Computed values

## atomic C adsorbed on Si-terminated MnP-type RhSi(011) (axes b < a < c)
rev-vdW-DF2 results
shortest C-Si distance (adsorbate C, surface Si): 1.84 Å
shortest C-Rh distance (adsorbate C, surface Rh): 2.17 Å

## AlB2-type B2Lu, cell and coordinates from the r²SCAN meta-GGA
DFT-PBEsol results
vF (Fermi-surface average): 7.11 ×10⁵ m/s

## amorphous oxide with a metal composition of In:Ga:Zn = 1:1:2, O atom (bonded to 1 In and 3 Zn; 3.37 Å from the defect) at interstitial H (charge -1; as H on metal; nearest metals Zn at 1.7 Å, Ga at 1.7 Å, Zn at 2.9 Å, Zn at 3.0 Å and In at 3.3 Å)
LAK on r²SCAN geometries results
remark: such values missed their lab check; a learned potential made the glass; usually not the lowest form at this charge; includes a lasting rearrangement of the glass; the sign means little, as η is near 1
¹⁷O quadrupolar coupling constant C_Q: -2.05 MHz

## vacuum-separated HfO2 (011) slab containing 8 cation planes and constructed from the non-centrosymmetric orthorhombic structure (space group Pca2_1), biaxially strained by -1.5%, positive and negative faces capped with OH⁻ and H⁺ respectively, 1 of each per 36 Å² cell, polar axis [001]
HSE06 on r²SCAN+rVV10 geometries results
remark: not checked against measurements; rough, as the bare film leaves this phase
energy of reaction of the pristine film with H2O, per charge pair formed on its faces (negative if exothermic): -0.733 eV

## first transition state in the aqueous cleavage of the Si-O bond of Si(OH)2F-OSi(OH)3 (a cluster model of SiO2) by HF with H3PO4, 3 further explicit waters, etchant at 1 mol/L, its parts already together, associative path; at this point: Si-F forms and H transfer
ωB97M-V/SMD//B3LYP-D4 results
Si-O Wiberg bond order (bond to the leaving group): 0.70
IAO partial charge of the central Si: 1.98 e
IAO-derived partial atomic charge on the O being displaced: -1.02 e
Wiberg index of the developing Si···F bond: 0.20

## aqueous cleavage of the Si-Si bond of Si(SiH3)(NH2)(OH)-SiH3 (a cluster model of silicon with nitrogen) by water, 3 additional explicit water molecules, pure water, associative mechanism
DLPNO-CCSD(T)/CBS//B3LYP-D4 plus ωB97M-V/SMD solvation results
remark: this method missed its lab check; the change with temperature is unreliable
log10 of the reaction rate per bond in 1/s from the Eyring equation for pure water at 80 °C: -0.9
log10 of the reaction rate per bond in 1/s from the Eyring equation for pure water at 160 °C: 0.0

## antiparallel bilayer of GaS midway between AbbA BaaB and AbbA CbbC stacking, registry given bottom first, anions in caps
r²SCAN+rVV10 results
remark: not checked against measurements
energy relative to AbbA BaaB stacking: 14.40 meV per unit cell
perpendicular distance between facing atomic planes of neighbouring layers: 3.308 Å

## 5-coordinated surface site of ScF3 (100), reaction Sc* + 3 F* + 3 SiI4(g) → Sc vacancy + ScI3(g) + 3 SiFI3(g) at a top Sc atom (originally bonded to 5 F), surface area of 1.62 nm² per cell
RPBE//r²SCAN+rVV10 results
remark: r2SCAN+rVV10 missed its lab check on which materials etch; the vacancy's form may be peculiar to r2SCAN+rVV10
overall ΔE per removed atom: 3.96 eV

## the gas-phase dissociative electron attachment e⁻ + SiH(OEt)3 → Si(OEt)3⁻ + H
B2GP-PLYP-D3(BJ)//ωB97X-D3(BJ) results
remark: not checked against measurements
Eth (thermochemical, 0 K): 2.70 eV

## an adlayer of acac on Ir(211), 1.09 nm² cell, acac: acetylacetonate
rev-vdW-DF2 results
remark: not checked against measurements; a forced packing, past saturation
mean formation energy per adsorbate at 4.6 per nm², referenced to CH4(g), H2O(g) and H2(g): 4.85 eV

## polar orthorhombic (Pca21) HfO2 with Y on 6.25% of the cation sites and compensating vacancies on 1.56% of the O sites, (111) layer biaxially strained by -1%, one Hf30Y2O63 quasirandom cell, no configurational averaging
DFT (LDA) results
remark: not checked against measurements
calculated VBM–CBM gap (counting any defect levels): 3.34 eV

## In dangling bond (back-bonded to two As and one O) near the HfO2/In-terminated InAs(001) interface, 0.3 Å into the InAs from interface 1, the upper cation-terminated (001) face of InAs against HfO2, total charge 0, reaction: In-H → bare In + H in a nearby bond
r²SCAN + transition-state theory with a kT/h prefactor results
remark: one path at one site in one model; the bonds that change differ from those named; not checked against measurements
log10 kf (kf in s⁻¹, ZPE-corrected) at 125 °C: -4.7
log10 kf (kf in s⁻¹, ZPE-corrected) at 400 °C: 2.7
log10 k_−1 (k_−1 in s⁻¹, reverse step, ZPE-corrected) at 125 °C: 9.6
log10 k_−1 (k_−1 in s⁻¹, reverse step, ZPE-corrected) at 400 °C: 11.2

## bare RuAl(110) surface, C atom (in C14H17Ru; bonded to 3 C and Ru; one of 2 alike) of reacted Ru(EtCp)2 (split into C14H17Ru (on Al and Ru) and H (on Ru)), adsorption density 1.00 nm⁻²
r²SCAN on r²SCAN+rVV10 geometries results
remark: other products may be lower
C Bader charge (ground state): -0.13 e
q_Bader(C) with the core hole (hole charge included): -1.17 e
ΔN_Bader of the adsorbate (core-hole state minus ground state, overestimates charge transfer): 0.85
highest minus lowest initial-state C 1s core-level shift (CLS) among like atoms: 0.30 eV

## HfN (space group Fm-3m), randomly placed Al atoms on Hf sites, 2.9 per 100 lattice sites, or 6% of the Hf sites
DFT-PBEsol results
Fermi-level DOS per atom: 0.30 states/(eV atom)

## gas-phase conversion of MoO2Cl2 to MoO2(SiHCl2)Cl via silylation by SiH2Cl2 with release of HCl
transition-state theory with Eckart tunneling on ωB97M-V//ωB97X-D3(BJ) results
remark: not checked against measurements
log10 of the per-collision reaction probability at 100 °C in the high-pressure limit: -29.0
log10 of the per-collision reaction probability at 200 °C in the high-pressure limit: -24.0
log10 of the per-collision reaction probability at 300 °C in the high-pressure limit: -20.7
log10 of the per-collision reaction probability at 400 °C in the high-pressure limit: -18.3

## Si0.5Ge0.5(100), with OH on each dimer's Si and H on its Ge, on alternate sides of the row, reaction Ge-H* + aniline → Ge-NHPh* + H2, A = 1.22 nm² per cell
rev-vdW-DF2//r²SCAN+rVV10 results
remark: r2SCAN+rVV10 missed its lab check on barriers; one random arrangement of the alloy
activation energy Ea referenced to the adsorbed state: 1.65 eV
ETS − E(separated reactants): 0.93 eV

## single Cr atom on a pristine 2D GaS sheet, one monolayer thick and freestanding
r²SCAN+rVV10 results
remark: not checked against measurements
Eb for penetration through the sheet, from the landing site: 1.12 eV
energy barrier for passing through the monolayer from its lowest-energy site: 1.20 eV

## NH3 adsorbed on the hydroxylated bixbyite In2O3 (111) surface (3.4 bridging OH nm⁻²), adsorbed as the whole molecule, 0.56 per square nanometre
r²SCAN+rVV10 results
remark: not checked against measurements
binding energy to the surface (negative if bound): -1.12 eV

## wurtzite-phase AlN in which 12.5% of the cations are replaced by magnesium and 12.5% by hafnium, with the substituents filling neighboring basal cation layers one by one, no applied stress or strain, modeled with an Al36Mg6Hf6N48 cell
DFT-r2SCAN results
remark: not checked against measurements
unit-cell parameter a: 3.181 Å
unit-cell parameter c: 5.132 Å

## gas-phase dissociative electron attachment e⁻ + TaEt → Ta⁻ + C2H5
r²SCAN-D4//ωB97X-D3(BJ) results
remark: not checked against measurements; an atom's spin-orbit lowering may be too small
Eth (thermochemical, 0 K): 2.09 eV

## clean Si(001) 2×1, reaction H2Se(g) → SeH* + H* (dissociative adsorption) at the two atoms of one dimer (bare Si and bare Si), A = 2.36 nm² per surface cell
rev-vdW-DF2//r²SCAN+rVV10 results
remark: not checked against measurements
energy of the product relative to the separated reactants: -2.51 eV

## Mo3Si (space group Pm-3n), V_Mo–H complex, H coordinated by 3 Mo and 1 Si
DFT-r2SCAN results
partial charge on hydrogen from Bader analysis: -0.38 e
H Bader volume: 4.4 Å^3

## protonolysis reaction TaF5(g) + HCOOH(g) → Ta(HCOO)F4(g) + HF(g)
r²SCAN-D4//ωB97X-D3(BJ) results
remark: the same calculation in ωB97M-V missed its lab check on activation energies; the saddle lies below the separated products
enthalpy barrier at 298 K with respect to the free reactants on the singlet potential energy surface: -15.9 kJ mol⁻¹

## amorphous oxide with a metal composition of In:Ga:Zn = 3:1:1, O atom (bonded to 3 In; 3.95 Å from the defect) at interstitial H (charge +1; as a hydroxyl; nearest metals In at 2.4 Å, In at 2.5 Å, In at 2.6 Å, Ga at 3.1 Å and In at 3.1 Å)
DFT-r2SCAN results
remark: not checked against measurements; a learned potential made the glass; without the cell's charged background, about 0.2 eV higher per unit of positive charge; with the core hole its sign may differ
ΔEB(O 1s, initial state) with respect to the pristine-film O average: -0.50 eV
initial-state oxygen 1s core-electron binding energy minus that of the same atom without the defect: 0.17 eV

## amorphous Al2O3 with 7.2 OH per nm², carrying the product of Mo(cht)(CO)3 → Mo(cht)(CO)2* + CO, H2 adsorbed, 1.11 nm² cell
transition-state theory on rev-vdW-DF2//r²SCAN+rVV10 results
remark: not checked against measurements; one patch of a glass that a learned potential made; the slab has a lower form
Arrhenius activation energy Ea,des for desorption of the intact molecule, T = 250 °C: 0.03 eV
150 °C rate constant for desorption as the intact molecule, as log10(k/s⁻¹): 12.9
250 °C rate constant for desorption as the intact molecule, as log10(k/s⁻¹): 13.0
350 °C rate constant for desorption as the intact molecule, as log10(k/s⁻¹): 13.0
450 °C rate constant for desorption as the intact molecule, as log10(k/s⁻¹): 13.0

## clean silicon (001) 2×1 surface with one phosphorus atom just beneath the site, reaction BH3(g) → BH2* + H* (dissociative adsorption) at the two atoms of one dimer (bare Si and bare Si), A = 2.36 nm² per surface cell
r²SCAN+rVV10 results
remark: this method missed its lab check on barriers; a higher saddle may lie on the way; the saddle covers only a later part of the step
activation energy relative to the initial point of the path: 0.05 eV
saddle-point energy relative to the separated reactants: -2.12 eV
reverse barrier: 0.07 eV

## one N atom replacing one O atom in a-InGaZnO4 at a reduced density of 4.75 g/cm³, first shell of the O site before the defect is introduced: Ga at 1.86 Å, Zn at 1.96, 2.00 and 2.07 Å
DFT-r2SCAN results
remark: a learned potential made the glass; not checked against measurements, and a related check on crystals missed; a single hole may be bound too weakly; one site in one model; the holes would rather be in the valence band
(1+/0) defect level below the bottom of the conduction band: 1.55 eV
(1+/0) defect level above the top of the valence band: -0.47 eV

## amorphous In-Zn-O with In:Zn = 1:3, O atom (of a hydroxyl; neighbours Zn at 1.97 Å (which has 4 O), Zn at 2.07 Å (4 O), Zn at 2.15 Å (4 O); H at 1.006 Å; 1.01 Å from the defect) at interstitial H (charge +1; as a hydroxyl; nearest metals Zn at 2.4 Å, Zn at 2.5 Å, Zn at 2.6 Å, In at 2.7 Å and Zn at 2.8 Å), broadening = 1 eV, energy calibrated to expt. ZnO peak
LAK with a full core hole on r²SCAN geometries results
remark: such values missed their lab check; a learned potential made the glass; includes a lasting rearrangement of the glass
oxygen K-edge photoabsorption onset (defined by σ reaching 0.25 Mb): 533.53 eV
E_centroid (O K-edge XAS, 528–548 eV): 539.38 eV
O K-edge absorption peak energy (single peak): 539.4 eV

## perovskite SrZrO3, (001) film at 0% biaxial strain, space group Pnma, pseudocubic axes a ≤ b
DFT-PBEsol results
remark: not checked against measurements
cell parameter a: 4.089 Å
unit cell parameter b: 4.089 Å
c-axis length: 4.092 Å
formula unit volume Vfu: 68.43 Å^3
avg. ∠M–X–M (X = anion linking MX₆ octahedra): 155.0 deg
maximum deviation from 90° of the angles between lattice vectors: 0.6 deg

## diffusion of the Sc vacancy along the Σ3 (112)[1-10] symmetric tilt grain boundary in L12 Al3Sc
DFT-r2SCAN results
remark: not checked against measurements
segregation energy relative to the same defect in bulk Al3Sc (negative = favourable): -0.39 eV

## 4H-SiC (P63mc) with N on 2.78% of the Si sites (1.3×10²¹ cm⁻³), periodic array of neutral dopants, site beside 4 C (quasi-cubic), at the undoped r2SCAN lattice, site symmetry m, no spin-orbit coupling
DFT-r2SCAN results
remark: not checked against measurements; another form is close in energy, and other methods may prefer it; the valence band edge is ill-defined
calculated mean energy of the lowest minority-spin impurity band in the gap (above the valence band edge): 0.26 eV
calculated bottom of the lowest minority-spin impurity band in the gap (above the valence band edge): -0.20 eV
calculated top of the lowest minority-spin impurity band in the gap (above the valence band edge): 0.62 eV
filling of the lowest minority-spin impurity-derived band between the VBM and CBM: 100 %
share on N of the lowest minority-spin impurity band in the gap: 19 %
percentage of the lowest-energy minority-spin dopant-induced gap band residing on atoms next to nitrogen: 27 %

## amorphous In-Ga-Zn oxide (In:Ga:Zn = 1:2:1), Zn atom (bonded to 4 O; 3.49 Å from the defect) at an O vacancy holding two H (charge 0; as two H on metals; the missing O was bonded to 1 In, 2 Ga and 1 Zn; nearest metals Ga at 1.8 Å, Ga at 2.1 Å, In at 2.1 Å, Zn at 2.6 Å and Zn at 3.6 Å)
HSE06 on r²SCAN geometries results
remark: such values missed their lab check; a learned potential made the glass
⁶⁷Zn quadrupole coupling C_Q (eQV_zz/h): -22.7 MHz